Simulation summary

tetragonal Ba3SiO5 [I4/mcm], gap: HSE06, wavelength: 589, thickness: 500 by r2SCAN with independent particles and HSE06's gap, at long wavelengths => zero-frequency IPA refractive index n(0) 1.84, zero-frequency birefringence at the independent-particle level 0.008
HfV2O6 [Pbcn], gap: HSE06, wavelength: 589, thickness: 500 by r2SCAN+U with independent particles and HSE06's gap, at long wavelengths => zero-frequency IPA refractive index n(0) 2.42, zero-frequency birefringence at the independent-particle level 0.225
layered α-LiAlO2, gap: G0W0, wavelength: 150, thickness: 500 by r2SCAN with independent particles and G0W0's gap, at long wavelengths => zero-frequency IPA refractive index n(0) 1.62, zero-frequency birefringence at the independent-particle level 0.018; vs measured: LiAlO2 (phase not stated): refractive index 1.6223 (at 589 nm, middle principal value)
cubic Mg6GeO8 [Fm-3m], gap: G0W0, wavelength: 150, thickness: 500 by r2SCAN with independent particles and G0W0's gap, at long wavelengths => zero-frequency IPA refractive index n(0) 1.64, zero-frequency birefringence at the independent-particle level 0.000